Computed values

formula; space group; theory; shortest distance from Ir to another atom [Å]
CaIn2Ir2; P2_1/m; DFT (PBEsol); 2.502